[r²SCAN] Pr2CdSi2 (space group P4/mbm, tetragonal), (310) face: surface energy = 1.1 J/m2